Q: What does r2SCAN ΔSCF on r2SCAN+rVV10 geometries give for a Cl atom (in Cl4W; bonded to W, and to Cu of the surface; one of 4 alike) of the adsorbed product of the step WCl5 → WCl4* + Cl* on bare Cu(100) surface (0.99 nm⁻² coverage) (remark: its lab check passed, but had no case like this; may be in another magnetic state; the product may have lower forms)?
A: The Cl 2p3/2 BE (vs. EF, one-point calibration to experiment) is 198.20 eV.